Relaxed structures from a DFT study of these cases:
- bis(ethylcyclopentadienyl)ruthenium adsorbed on a full inhibitor layer of aniline (bound by aniline → C6H6N* + ½ H2; 3.5 per nm²) on W(110), with half a layer of O in threefold hollows (2×1)
- the reaction Ru(EtCp)2 → C14H17Ru* + H* (by C-H scission, on the surface's metal atoms; Ru(EtCp)2 = bis(ethylcyclopentadienyl)ruthenium) at a full inhibitor layer of aniline (bound by aniline → C6H6N* + ½ H2; 3.5 per nm²) on W(110), with half a layer of O in threefold hollows (2×1)
- the reaction [C6H5N]H* + Ru(EtCp)2 → [C6H5N]Ru(EtCp)* + EtCpH (Ru(EtCp)2 = bis(ethylcyclopentadienyl)ruthenium) at a full inhibitor layer of aniline (bound by aniline → C6H6N* + ½ H2; 3.5 per nm²) on W(110), with half a layer of O in threefold hollows (2×1)
- bis(ethylcyclopentadienyl)ruthenium adsorbed on a full inhibitor layer of aniline (bound by aniline → C6H6N* + ½ H2; 3.5 per nm²), less one molecule per cell, on W(110), with half a layer of O in threefold hollows (2×1)
- the reaction Ru(EtCp)2 → C14H17Ru* + H* (by C-H scission, on the surface's metal atoms; Ru(EtCp)2 = bis(ethylcyclopentadienyl)ruthenium) at a full inhibitor layer of aniline (bound by aniline → C6H6N* + ½ H2; 3.5 per nm²), less one molecule per cell, on W(110), with half a layer of O in threefold hollows (2×1)
- the reaction [C6H6N]* + Ru(EtCp)2 → EtCp* + [C6H6N]Ru(EtCp) (Ru(EtCp)2 = bis(ethylcyclopentadienyl)ruthenium) at a full inhibitor layer of aniline (bound by aniline → C6H6N* + ½ H2; 3.5 per nm²), less one molecule per cell, on W(110), with half a layer of O in threefold hollows (2×1)

They can include metastable forms and reference structures, such as a clean host or a free molecule. Learned potentials proposed many of the starting structures, and made any amorphous part.

A slab (C50H54N6O12RuW96), relaxed in r2SCAN+rVV10 with the first 48 atoms held:
219
Lattice="13.7798 0 0 -3.9889 12.308 0 0 0 30" pbc="T T F"
W 4.714 0.513 6
W 11.604 0.513 6
W 0.363 1.538 6
W 7.253 1.538 6
W 2.901 2.564 6
W 9.791 2.564 6
W 5.439 3.59 6
W 12.329 3.59 6
W 1.088 4.615 6
W 7.978 4.615 6
W 3.626 5.641 6
W 10.516 5.641 6
W -0.725 6.667 6
W 6.165 6.667 6
W 1.813 7.692 6
W 8.703 7.692 6
W -2.538 8.718 6
W 4.351 8.718 6
W 0 9.744 6
W 6.89 9.744 6
W 2.538 10.77 6
W 9.428 10.77 6
W -1.813 11.795 6
W 5.077 11.795 6
W 0 0 8.235
W 6.89 0 8.235
W 2.538 1.026 8.235
W 9.428 1.026 8.235
W 5.077 2.051 8.235
W 11.967 2.051 8.235
W 0.725 3.077 8.235
W 7.615 3.077 8.235
W 3.264 4.103 8.235
W 10.154 4.103 8.235
W -1.088 5.128 8.235
W 5.802 5.128 8.235
W 1.45 6.154 8.235
W 8.34 6.154 8.235
W 3.989 7.18 8.235
W 10.879 7.18 8.235
W -0.363 8.205 8.235
W 6.527 8.205 8.235
W 2.176 9.231 8.235
W 9.066 9.231 8.235
W -2.176 10.257 8.235
W 4.714 10.257 8.235
W 0.363 11.282 8.235
W 7.253 11.282 8.235
W 2.876 2.564 10.436
W -0.756 6.665 10.448
W 4.345 8.703 10.438
W 2.52 10.776 10.441
W 4.717 0.508 10.453
W 11.591 0.51 10.521
W 0.35 1.539 10.482
W 7.267 1.534 10.501
W 9.78 2.55 10.501
W 5.419 3.588 10.464
W 12.331 3.588 10.492
W 1.089 4.619 10.459
W 7.962 4.62 10.467
W 3.628 5.624 10.486
W 10.494 5.637 10.476
W 6.157 6.66 10.487
W 1.803 7.696 10.474
W 8.692 7.697 10.509
W -2.543 8.715 10.462
W -0.01 9.734 10.481
W 6.883 9.745 10.498
W 9.403 10.777 10.46
W -1.826 11.799 10.482
W 5.07 11.811 10.495
W 4.939 2.159 12.559
W 1.325 6.268 12.589
W 4.605 10.337 12.553
W -2.283 10.361 12.608
W 2.571 1.027 12.652
W 11.923 2.157 12.672
W 7.638 3.02 12.695
W 0.798 3.094 12.736
W 3.205 4.147 12.747
W 10.019 4.22 12.656
W -1.059 5.136 12.686
W 5.824 5.114 12.745
W 4.018 7.177 12.746
W -0.457 8.23 12.722
W 6.402 8.283 12.711
W 2.181 9.226 12.651
W 9.091 9.186 12.679
W 0.416 11.29 12.733
W 6.822 0.003 12.767
W 13.736 0.021 12.754
W 8.268 6.167 12.763
W 10.908 7.151 12.759
W 7.354 11.275 12.833
W 9.565 1.038 13.074
H 10.431 2.658 13.729
O 6.002 3.327 13.834
O 2.327 7.523 13.832
O -1.256 11.629 13.841
O 1.01 1.388 13.879
O 7.7 1.399 13.9
O -0.863 3.455 13.852
O 11.127 5.421 13.909
O 4.186 5.459 13.926
O 9.278 7.548 13.92
O 0.604 9.535 13.859
O 7.511 9.49 13.893
O 5.583 11.407 13.877
N 6.979 5.854 14.417
N -1.769 8.127 14.41
N 4.983 8.176 14.445
N 1.901 3.981 14.467
H 4.39 9.013 14.528
N 8.68 11.98 14.541
N 1.551 12.056 14.463
H -2.434 8.887 14.607
H 1.313 4.787 14.687
H 6.454 6.68 14.694
H 5.059 0.592 14.769
H 12.218 0.491 14.974
H 3.542 1.873 15.022
C 9.812 1.138 15.354
H 0.718 7.634 15.405
H 3.947 11.299 15.505
H 1.291 0.33 15.612
C 9.374 11.331 15.645
C 2.325 3.487 15.729
C 7.255 5.266 15.704
H 9.319 5.853 15.716
C -1.414 7.627 15.707
C 1.8 11.302 15.658
H -0.118 2.211 15.808
C 5.056 7.756 15.834
H 6.817 11.491 15.8
C 3.169 2.391 15.901
H 3.059 6.976 15.876
H 8.552 2.89 16.016
H 5.241 4.571 15.958
H 7.822 9.927 16.018
H 12.068 4.381 16.114
C -0.091 7.431 16.094
H 7.09 8.354 16.077
C 3.084 10.964 16.068
H -0.291 11.183 16.083
C -3.188 11.826 16.122
C 10.255 0.025 16.156
C 9.05 1.964 16.268
C 8.491 5.479 16.304
H 10.324 7.651 16.342
C 6.194 4.74 16.441
C 8.759 10.311 16.372
C 0.704 10.951 16.445
C 3.937 7.207 16.464
C 11.346 7.464 16.646
C 6.199 8.019 16.587
C -0.685 2.462 16.69
H 1.167 4.967 16.757
C 12.265 3.619 16.855
C 1.859 4.141 16.873
Ru 11.053 1.824 17.068
C 3.529 1.961 17.171
H 4.185 1.105 17.276
C 3.262 10.267 17.262
C -2.634 11.337 17.3
C 0.196 7.087 17.41
C 9.754 0.134 17.475
C 9.315 9.828 17.547
C 8.992 1.331 17.564
H 4.264 10.005 17.578
C 0.89 10.281 17.643
H 6.34 1.887 17.745
C 8.624 5.275 17.671
H 1.231 6.999 17.709
H -1.717 11.782 17.668
C 6.344 4.531 17.801
C 3.956 6.986 17.833
C 13.07 1.721 17.909
C -2.132 7.129 17.956
C 6.195 7.825 17.962
C -3.27 10.344 18.027
H -0.192 0.795 18.097
C 2.216 3.715 18.14
H 9.572 5.485 18.14
H 8.807 9.039 18.088
C 2.173 9.929 18.052
C 11.735 3.573 18.18
H 0.027 10.001 18.238
C 3.056 2.618 18.3
H 3.097 6.536 18.314
C -0.814 6.931 18.347
H 5.926 11.737 18.279
H 5.499 4.17 18.375
C 7.546 4.842 18.428
H 6.578 0.315 18.51
H 7.085 8.036 18.539
C 6.737 1.388 18.63
H 11.063 4.289 18.625
C 5.065 7.326 18.593
H 10.849 7.055 18.685
C 8.223 1.708 18.786
C 12.221 2.399 18.836
H -2.838 9.972 18.949
H 8.354 2.766 19.003
H 1.812 4.229 19.005
H 2.324 9.389 18.979
H 3.337 2.275 19.289
H -0.577 6.677 19.373
H 6.163 1.729 19.497
H 7.639 4.744 19.503
H 8.638 1.155 19.636
H 5.067 7.162 19.665
H 7.522 12.234 19.893
C 11.946 2.013 20.257
H 13.175 0.226 20.378
C 12.14 0.53 20.548
H 10.926 2.317 20.514
H 12.609 2.597 20.909
H 11.89 0.3 21.584

A slab (C44H48N5O12RuW96), relaxed in r2SCAN+rVV10 with the first 48 atoms held:
206
Lattice="13.7798 0 0 -3.9889 12.308 0 0 0 30" pbc="T T F"
W 4.714 0.513 6
W 11.604 0.513 6
W 0.363 1.538 6
W 7.253 1.538 6
W 2.901 2.564 6
W 9.791 2.564 6
W 5.439 3.59 6
W 12.329 3.59 6
W 1.088 4.615 6
W 7.978 4.615 6
W 3.626 5.641 6
W 10.516 5.641 6
W -0.725 6.667 6
W 6.165 6.667 6
W 1.813 7.692 6
W 8.703 7.692 6
W -2.538 8.718 6
W 4.351 8.718 6
W 0 9.744 6
W 6.89 9.744 6
W 2.538 10.77 6
W 9.428 10.77 6
W -1.813 11.795 6
W 5.077 11.795 6
W 0 0 8.235
W 6.89 0 8.235
W 2.538 1.026 8.235
W 9.428 1.026 8.235
W 5.077 2.051 8.235
W 11.967 2.051 8.235
W 0.725 3.077 8.235
W 7.615 3.077 8.235
W 3.264 4.103 8.235
W 10.154 4.103 8.235
W -1.088 5.128 8.235
W 5.802 5.128 8.235
W 1.45 6.154 8.235
W 8.34 6.154 8.235
W 3.989 7.18 8.235
W 10.879 7.18 8.235
W -0.363 8.205 8.235
W 6.527 8.205 8.235
W 2.176 9.231 8.235
W 9.066 9.231 8.235
W -2.176 10.257 8.235
W 4.714 10.257 8.235
W 0.363 11.282 8.235
W 7.253 11.282 8.235
W -0.74 6.665 10.442
W -2.55 8.727 10.448
W 4.714 0.507 10.471
W 11.602 0.515 10.468
W 0.352 1.528 10.494
W 7.244 1.531 10.492
W 2.875 2.563 10.46
W 9.771 2.574 10.461
W 5.428 3.593 10.49
W 12.318 3.601 10.494
W 1.089 4.613 10.475
W 7.98 4.622 10.472
W 3.617 5.632 10.493
W 10.517 5.65 10.505
W 6.137 6.666 10.456
W 1.814 7.691 10.486
W 8.683 7.705 10.485
W 4.349 8.719 10.472
W -0.013 9.735 10.48
W 6.88 9.734 10.489
W 2.514 10.767 10.46
W 9.407 10.772 10.462
W -1.827 11.797 10.492
W 5.062 11.803 10.491
W 4.956 2.163 12.613
W 11.85 2.169 12.609
W 1.342 6.266 12.621
W 8.206 6.265 12.611
W -0.465 8.264 12.638
W -2.285 10.326 12.646
W 4.593 10.368 12.616
W 13.686 0.01 12.748
W 2.557 0.998 12.683
W 9.448 1.02 12.683
W -1.053 5.14 12.698
W 5.824 5.114 12.687
W 10.928 7.166 12.699
W 2.201 9.215 12.694
W 9.095 9.217 12.686
W 7.291 11.266 12.741
W 6.796 0.012 12.761
W 0.767 3.064 12.756
W 7.671 3.072 12.753
W 3.176 4.113 12.758
W 10.072 4.116 12.783
W 4.039 7.163 12.757
W 6.442 8.229 12.753
W 0.406 11.267 12.759
O 9.284 7.498 13.834
O 0.967 1.312 13.882
O 7.857 1.324 13.89
O -0.905 3.427 13.875
O 5.999 3.406 13.862
O 4.24 5.427 13.901
O 11.116 5.505 13.877
O 2.357 7.52 13.862
O 0.552 9.484 13.869
O 7.51 9.537 13.893
O -1.272 11.606 13.873
O 5.622 11.621 13.861
N 8.389 12.133 14.448
N 1.929 3.818 14.485
N 8.801 3.874 14.503
N 5.167 8.015 14.468
N 1.532 12.077 14.486
H 11.758 0.598 14.707
H 4.93 0.544 14.799
H 1.353 4.589 14.823
H 8.224 4.658 14.815
H 4.552 8.778 14.766
H 11.211 3.054 15.381
H 4.407 3.317 15.42
H 3.982 11.387 15.404
H 0.923 6.223 15.524
H 7.663 7.766 15.479
H -2.958 11.65 15.525
C 2.288 3.036 15.634
C 9.083 3.083 15.661
C 5.566 7.329 15.668
C 1.848 11.313 15.656
C 8.686 11.448 15.674
C 10.382 2.681 15.971
C 3.622 2.828 15.982
C 3.163 10.981 15.985
H 0.244 2.647 16.14
C 6.902 7.27 16.065
H 6.609 11.148 16.103
C 9.996 11.265 16.111
H 3.547 6.826 16.159
H -1.306 8.825 16.229
H -0.212 11.159 16.219
H 7.024 3.027 16.251
C 1.279 2.49 16.428
C -1.659 7.82 16.415
H 9.893 8.042 16.433
C 8.032 2.708 16.5
C 0.67 6.628 16.517
C 4.581 6.762 16.477
C 10.758 7.403 16.526
H 1.077 7.643 16.501
C 0.806 10.894 16.485
C 7.621 11.006 16.464
C -0.817 6.676 16.606
C -1.676 5.549 16.815
C 10.752 5.996 16.763
H 9.884 5.363 16.87
H -1.356 4.532 16.993
C 10.62 1.879 17.084
C 3.939 2.046 17.091
C 3.422 10.191 17.103
H 11.634 1.574 17.32
H 2.332 5.481 17.319
C 7.246 6.629 17.253
H 4.448 9.932 17.347
C 10.233 10.641 17.332
H 4.981 1.886 17.35
C 1.601 1.729 17.542
C 8.275 1.907 17.606
C 1.328 5.788 17.606
H 8.28 6.628 17.578
C 1.073 10.12 17.605
C 4.934 6.115 17.653
C 7.868 10.387 17.679
H -2.526 10.494 17.669
H 0.761 4.878 17.805
C 2.933 1.49 17.87
C 9.567 1.477 17.896
C 2.381 9.749 17.909
C 6.268 6.04 18.042
H 0.808 1.295 18.141
C 9.176 10.201 18.117
H 7.449 1.602 18.239
H 0.249 9.769 18.219
H 4.167 5.665 18.272
H 7.038 10.033 18.28
Ru -2.006 6.976 18.416
H 1.382 6.354 18.539
H 3.183 0.878 18.728
H 9.753 0.841 18.753
H 2.587 9.122 18.769
H 9.137 4.821 18.964
H 6.54 5.534 18.961
H 9.37 9.7 19.057
C 9.144 4.699 20.048
H 0.117 8.159 20.049
H -2.254 9.447 19.981
C -0.858 7.7 20.128
C -2.115 8.381 20.088
H 11.178 4 20.165
C 10.631 7.403 20.226
H 9.569 7.601 20.23
H 8.706 3.727 20.279
H -0.383 5.52 20.332
C 11.239 6.11 20.344
C -1.122 6.307 20.284
H 8.5 5.467 20.482
C 10.562 4.797 20.593
H 10.545 4.621 21.676

A slab (C44H48N5O12RuW96), relaxed in r2SCAN+rVV10 with the first 48 atoms held:
206
Lattice="13.7798 0 0 -3.9889 12.308 0 0 0 30" pbc="T T F"
W 4.714 0.513 6
W 11.604 0.513 6
W 0.363 1.538 6
W 7.253 1.538 6
W 2.901 2.564 6
W 9.791 2.564 6
W 5.439 3.59 6
W 12.329 3.59 6
W 1.088 4.615 6
W 7.978 4.615 6
W 3.626 5.641 6
W 10.516 5.641 6
W -0.725 6.667 6
W 6.165 6.667 6
W 1.813 7.692 6
W 8.703 7.692 6
W -2.538 8.718 6
W 4.351 8.718 6
W 0 9.744 6
W 6.89 9.744 6
W 2.538 10.77 6
W 9.428 10.77 6
W -1.813 11.795 6
W 5.077 11.795 6
W 0 0 8.235
W 6.89 0 8.235
W 2.538 1.026 8.235
W 9.428 1.026 8.235
W 5.077 2.051 8.235
W 11.967 2.051 8.235
W 0.725 3.077 8.235
W 7.615 3.077 8.235
W 3.264 4.103 8.235
W 10.154 4.103 8.235
W -1.088 5.128 8.235
W 5.802 5.128 8.235
W 1.45 6.154 8.235
W 8.34 6.154 8.235
W 3.989 7.18 8.235
W 10.879 7.18 8.235
W -0.363 8.205 8.235
W 6.527 8.205 8.235
W 2.176 9.231 8.235
W 9.066 9.231 8.235
W -2.176 10.257 8.235
W 4.714 10.257 8.235
W 0.363 11.282 8.235
W 7.253 11.282 8.235
W -0.739 6.666 10.443
W -2.549 8.727 10.448
W 4.714 0.506 10.471
W 11.601 0.516 10.466
W 0.352 1.527 10.49
W 7.244 1.531 10.492
W 2.875 2.562 10.457
W 9.77 2.575 10.462
W 5.429 3.593 10.489
W 12.317 3.602 10.493
W 1.088 4.614 10.473
W 7.98 4.621 10.472
W 3.616 5.632 10.495
W 10.517 5.65 10.505
W 6.138 6.666 10.458
W 1.815 7.691 10.489
W 8.683 7.705 10.486
W 4.35 8.717 10.475
W -0.011 9.734 10.482
W 6.881 9.735 10.489
W 2.515 10.765 10.461
W 9.407 10.772 10.462
W -1.826 11.797 10.492
W 5.062 11.802 10.489
W 4.954 2.164 12.612
W 11.849 2.168 12.607
W 1.341 6.269 12.623
W 8.208 6.263 12.612
W -0.464 8.265 12.643
W -2.284 10.326 12.644
W 4.595 10.365 12.617
W 13.685 0.015 12.744
W 2.557 1 12.683
W 9.447 1.019 12.682
W 0.759 3.059 12.746
W 3.17 4.109 12.749
W -1.055 5.142 12.698
W 5.825 5.11 12.683
W 10.93 7.168 12.699
W 2.206 9.213 12.7
W 9.095 9.219 12.686
W 7.291 11.27 12.737
W 6.798 0.011 12.757
W 7.672 3.073 12.758
W 10.07 4.115 12.785
W 4.046 7.17 12.769
W 6.443 8.226 12.76
W 0.407 11.265 12.759
O 9.291 7.501 13.837
O 0.969 1.316 13.882
O 7.855 1.321 13.887
O -0.908 3.427 13.87
O 5.994 3.405 13.864
O 4.232 5.413 13.882
O 11.115 5.504 13.878
O 2.352 7.513 13.869
O 0.558 9.49 13.874
O 7.508 9.548 13.892
O -1.27 11.607 13.872
O 5.625 11.621 13.862
N 8.391 12.143 14.445
N 1.895 3.858 14.47
N 8.805 3.866 14.509
N 5.201 7.963 14.499
N 1.531 12.093 14.48
H 11.76 0.607 14.707
H 4.918 0.559 14.774
H 1.286 4.619 14.778
H 8.236 4.65 14.836
H 4.629 8.729 14.859
H 11.241 3.143 15.415
H 4.36 3.339 15.436
H 3.984 11.379 15.377
H 7.702 7.958 15.504
H -2.961 11.521 15.463
C 2.234 3.092 15.635
C 5.691 7.21 15.63
C 9.107 3.066 15.659
C 1.854 11.367 15.671
C 8.679 11.444 15.662
H 1.536 6.209 15.941
C 10.42 2.725 15.985
C 3.562 2.866 15.994
C 7.033 7.28 16.012
C 3.167 11.026 15.994
H 0.182 2.715 16.11
H 3.772 6.375 16.075
C 9.986 11.171 16.059
H 6.599 11.27 16.145
H 7.045 2.888 16.203
H 10.329 7.94 16.218
H -0.876 8.785 16.232
H -0.198 11.283 16.28
C 1.21 2.556 16.418
C 4.815 6.408 16.361
C 11.198 7.333 16.426
C -1.225 7.781 16.433
C 8.061 2.619 16.469
C 0.82 11.014 16.542
C 7.61 11.058 16.474
C 11.2 5.938 16.72
C -0.375 6.669 16.745
H 10.336 5.294 16.756
C 1.118 6.697 16.832
H 1.455 7.734 16.764
C -1.227 5.527 16.915
C 10.677 1.916 17.09
C 3.857 2.081 17.107
C 7.501 6.511 17.075
H -0.901 4.528 17.171
C 3.435 10.304 17.156
H 11.702 1.658 17.339
C 10.216 10.501 17.257
H 4.894 1.908 17.377
C 5.291 5.631 17.409
H 8.541 6.593 17.375
H 4.461 10.043 17.395
C 1.511 1.785 17.531
C 8.324 1.81 17.565
H -2.546 10.273 17.557
C 1.095 10.312 17.706
C 7.849 10.401 17.67
C 6.636 5.665 17.759
C 9.632 1.446 17.874
C 2.837 1.534 17.873
H 4.609 4.98 17.943
C 2.403 9.942 18.012
H 0.708 1.352 18.117
H 1.4 4.985 18.149
C 1.683 6.038 18.084
H 2.771 6.096 18.096
C 9.154 10.113 18.062
H 7.503 1.446 18.172
H 7.016 10.093 18.291
Ru -1.753 7.003 18.419
H 0.279 10.018 18.356
H 7.004 5.043 18.566
H 9.835 0.804 18.724
H 3.072 0.916 18.732
H 9.502 4.674 18.805
H 2.614 9.373 18.91
H 1.305 6.543 18.973
H 9.337 9.586 18.989
H -2.287 9.52 19.833
C 9.382 4.641 19.89
H 9.619 7.572 19.969
C -2.104 8.468 19.996
C 10.685 7.438 20.079
H 8.957 3.67 20.15
H 8.66 5.409 20.176
C -0.825 7.864 20.2
H 0.126 8.375 20.206
H 11.421 4.074 20.294
C 11.345 6.191 20.329
C -1.031 6.466 20.401
C 10.716 4.857 20.588
H -0.263 5.726 20.573
H 10.577 4.751 21.672

A slab (C44H48N5O12RuW96), relaxed in r2SCAN+rVV10 with the first 48 atoms held:
206
Lattice="13.7798 0 0 -3.9889 12.308 0 0 0 30" pbc="T T F"
W 4.714 0.513 6
W 11.604 0.513 6
W 0.363 1.538 6
W 7.253 1.538 6
W 2.901 2.564 6
W 9.791 2.564 6
W 5.439 3.59 6
W 12.329 3.59 6
W 1.088 4.615 6
W 7.978 4.615 6
W 3.626 5.641 6
W 10.516 5.641 6
W -0.725 6.667 6
W 6.165 6.667 6
W 1.813 7.692 6
W 8.703 7.692 6
W -2.538 8.718 6
W 4.351 8.718 6
W 0 9.744 6
W 6.89 9.744 6
W 2.538 10.77 6
W 9.428 10.77 6
W -1.813 11.795 6
W 5.077 11.795 6
W 0 0 8.235
W 6.89 0 8.235
W 2.538 1.026 8.235
W 9.428 1.026 8.235
W 5.077 2.051 8.235
W 11.967 2.051 8.235
W 0.725 3.077 8.235
W 7.615 3.077 8.235
W 3.264 4.103 8.235
W 10.154 4.103 8.235
W -1.088 5.128 8.235
W 5.802 5.128 8.235
W 1.45 6.154 8.235
W 8.34 6.154 8.235
W 3.989 7.18 8.235
W 10.879 7.18 8.235
W -0.363 8.205 8.235
W 6.527 8.205 8.235
W 2.176 9.231 8.235
W 9.066 9.231 8.235
W -2.176 10.257 8.235
W 4.714 10.257 8.235
W 0.363 11.282 8.235
W 7.253 11.282 8.235
W 2.514 10.778 10.446
W 4.711 0.517 10.463
W 11.604 0.507 10.465
W 0.354 1.521 10.49
W 7.245 1.535 10.486
W 2.877 2.565 10.453
W 9.77 2.57 10.454
W 5.426 3.598 10.486
W 12.316 3.589 10.479
W 1.087 4.611 10.476
W 7.982 4.621 10.473
W 3.609 5.634 10.489
W 10.519 5.64 10.508
W -0.74 6.666 10.465
W 6.139 6.668 10.457
W 1.805 7.702 10.48
W 8.692 7.7 10.493
W -2.54 8.719 10.472
W 4.355 8.721 10.464
W -0.01 9.736 10.484
W 6.882 9.727 10.492
W 9.409 10.762 10.466
W -1.826 11.793 10.5
W 5.064 11.801 10.484
W 4.958 2.173 12.611
W 11.848 2.178 12.592
W 1.345 6.244 12.637
W 8.208 6.274 12.613
W 4.586 10.377 12.603
W 6.801 0.03 12.739
W 2.559 1.011 12.681
W 9.448 1.022 12.673
W 7.665 3.074 12.742
W -1.07 5.124 12.7
W 5.817 5.13 12.683
W 4.008 7.175 12.731
W 10.921 7.176 12.748
W -0.479 8.25 12.744
W 2.186 9.226 12.664
W 9.078 9.214 12.7
W -2.29 10.328 12.663
W 0.402 11.286 12.732
W 7.284 11.256 12.741
W 13.685 0.004 12.751
W 0.774 3.042 12.761
W 3.178 4.11 12.758
W 10.075 4.13 12.778
W 6.434 8.217 12.774
O 0.969 1.301 13.887
O 7.861 1.33 13.877
O -0.897 3.364 13.879
O 5.995 3.419 13.854
O 4.225 5.442 13.885
O 11.115 5.453 13.921
O 2.363 7.534 13.867
O 9.262 7.501 13.872
O 7.492 9.532 13.91
O 0.626 9.592 13.867
O -1.269 11.626 13.868
O 5.618 11.621 13.853
H 0.072 5.956 13.957
N 1.512 12.183 14.445
N 8.371 12.153 14.43
N 1.928 3.844 14.48
N 8.779 3.882 14.488
N 5.105 8.038 14.461
H 4.877 0.647 14.698
H 11.749 0.637 14.655
H 4.51 8.838 14.695
H 1.367 4.625 14.828
H 8.167 4.638 14.8
C -1.546 8.159 14.79
H -2.343 7.445 15.049
H -1.983 9.133 15.057
H 0.59 7.738 15.199
H 3.941 11.372 15.336
H 11.216 3.173 15.417
H 4.426 3.665 15.491
H 7.337 6.906 15.523
C 2.354 3.109 15.645
C 9.08 3.089 15.643
H -3.006 11.78 15.611
H -1.047 4.921 15.69
C 5.229 7.29 15.676
C -0.342 7.896 15.749
C 1.822 11.524 15.673
C 8.64 11.533 15.696
C 10.391 2.751 15.977
C 3.691 3.099 16.045
C 3.119 11.119 15.993
H 0.368 2.458 16.096
C 6.426 6.704 16.078
H 3.153 7.586 16.143
H 6.556 11.192 16.052
H 7.013 2.89 16.159
C 9.932 11.441 16.204
H -0.163 8.83 16.283
H -0.211 11.644 16.346
C 1.401 2.452 16.421
C 8.028 2.63 16.438
H 9.514 5.98 16.375
C 4.082 7.126 16.461
C 7.552 11.128 16.474
C -0.661 5.39 16.581
C 0.794 11.318 16.597
C -0.399 6.792 16.758
C 10.639 1.924 17.07
C 4.065 2.421 17.201
C 6.454 5.913 17.226
C 3.37 10.472 17.199
H 11.662 1.665 17.325
C 9.764 6.181 17.407
H 10.062 8.395 17.408
H 4.381 10.155 17.431
C 8.283 1.809 17.526
H 5.105 2.427 17.508
H 7.387 5.464 17.542
C 10.124 10.992 17.507
C 1.779 1.8 17.587
C 4.121 6.347 17.605
C 9.589 1.441 17.839
C -0.392 4.72 17.816
C 1.058 10.695 17.807
C 7.754 10.685 17.77
H -2.648 10.943 17.907
C 3.113 1.772 17.977
H -0.515 3.666 18.006
C 5.307 5.724 17.984
C 10.071 7.464 17.953
H 7.456 1.429 18.117
Ru -1.976 6.173 18.108
C 0.057 6.96 18.112
C 2.343 10.251 18.108
H 1.026 1.301 18.185
H 3.214 6.21 18.185
C 9.04 10.635 18.298
H 9.714 4.152 18.364
H 6.907 10.38 18.374
C 9.883 5.214 18.455
H 0.364 7.901 18.544
H 0.249 10.541 18.514
H 9.787 0.786 18.679
C 0.057 5.689 18.761
H 3.408 1.251 18.88
H 5.338 5.103 18.871
H 2.544 9.747 19.046
C 10.407 7.3 19.34
H 9.192 10.3 19.315
C 10.273 5.904 19.641
H -2.607 9.23 19.747
H 0.346 5.493 19.782
C 10.78 8.379 20.31
H 10.451 5.445 20.602
H 9.873 8.734 20.817
H -1.067 7.6 20.877
C -1.981 7.951 21.359
H 11.416 7.138 21.978
H -1.734 8.782 22.022
